DFT results

Y3PtIn3Ge2 (P-62m) by r²SCAN → density of states at the Fermi level 0.45 per eV per atom
intermetallic CaAu10In (Pmmm, orthorhombic) by r²SCAN → ρλ figure of merit along the worst transport axis 23.3 ×10⁻¹⁶ Ω m²
tantalum gallium silicide (Ta5Ga2Si) (I4/mcm, tetragonal) by r²SCAN → ρλ figure of merit along the worst transport axis 21.9 ×10⁻¹⁶ Ω m²
barium yttrium bismuth sulfide (Ba2Y2Bi2S) (I4/mmm, tetragonal) by r²SCAN+rVV10 → reflectivity (450 nm) 36 %, reflectivity (550 nm) 35 %, reflectivity (633 nm) 36 %, reflectivity (650 nm) 35 %
calcium cobalt iron fluoride (CaCoFeF6) (P42nm, tetragonal) by r²SCAN+U → conduction-band density-of-states effective mass 39 m₀, 300 K effective density of conduction-band states NC 6e+21 per cm³, ΔE to next CB (same spin) 0.00 eV, absolute energy difference between the majority- and minority-spin conduction band edges 0.66 eV, DOS effective mass m*_DOS (holes) 17 m₀, effective DOS Nv (T = 300 K) 1.8e+21 per cm³
CaLaCrSnO6 (Pc) by r²SCAN+U → main component Vzz of the EFG tensor at Sn 1.16 ×10²¹ V/m², asymmetry parameter η of the Sn EFG tensor 0.91
Sr6MgW4O18 (P1) by r²SCAN+U → magnetic moment 0.00 μB per atom
C20H15NS (P21, monoclinic) by r²SCAN with spin–orbit coupling → spin-orbit-induced spin splitting in the valence band 0.00 meV, conduction-electron spin splitting 0.00 meV
intermetallic CaAu2Al (Pnma, orthorhombic) by r²SCAN → average Bader charge of Ca 1.44 e, average Bader charge of Au -1.56 e, average Bader charge of Al 1.67 e
calcium gold zinc nitride (Ca2AuZnN) (P21/m, monoclinic) by r²SCAN → C46 5.7 GPa
lithium scandium neptunium selenide (Li2ScNpSe4) (P2/m, monoclinic) by r²SCAN → magnetic moment 0.50 μB per atom
Sr2HgBiP (P21/m) by r²SCAN+rVV10 → interband part of Im ε(ω) at a photon energy of 0.5 eV 3.0, interband part of Im ε(ω) at a photon energy of 0.75 eV 2.5, interband part of Im ε(ω) at a photon energy of 1 eV 2.8, interband part of Im ε(ω) at a photon energy of 1.25 eV 4.0, interband part of Im ε(ω) at a photon energy of 1.5 eV 7.8, interband part of Im ε(ω) at a photon energy of 2 eV 14
intermetallic La2Zn5Sn (Cmcm, orthorhombic) by r²SCAN → unscreened Drude ħω_p 2.74 eV, unscreened plasma energy (minimum over polarisation directions) 1.97 eV, energy of the lowest plasmon mode 12.70 eV, solar absorptivity of the opaque material 43 %, T_lum (film thickness 10 nm) 21 %, width of the hyperbolic region 0.00 eV
Sc2Ga2Al3 (C2/m) by r²SCAN → mean imaginary part of the interband dielectric function from 800 to 2500 nm 39
divanadium trioxide (V2O3) (P-1, triclinic) by r²SCAN+U → separation of the two highest valence bands in the VBM spin channel 0.01 eV
TlAuBr2Cl2 (C2/c, monoclinic) by r²SCAN+rVV10 → formation energy per atom -0.65 eV atom⁻¹